Task: estimate the rev-vdW-DF2 result for Mo(CH3C(CH2)(CH3)N)((CH3)3CN)(N(CH3)2)2 adsorbed on Mo/Si-terminated tetragonal MoSi2(110).
Answer: shortest bond from adsorbate Mo to surface Si 2.56 Å, shortest bond from adsorbate Mo to surface Mo 2.96 Å, shortest bond from adsorbate C to surface Si 1.95 Å, shortest bond from adsorbate C to surface Mo 2.59 Å, shortest bond from adsorbate H to surface Mo 2.01 Å and shortest bond from adsorbate N to surface Si 1.87 Å

Q: What does DFT-PBEsol give for La on the In site in InAs (uncharged) (remark: from a small supercell, whose images affect the defect strongly; the host's gap nearly or wholly closes in this functional)?
A: The on-site force constant of La (in any direction) is 7.7 eV/Å².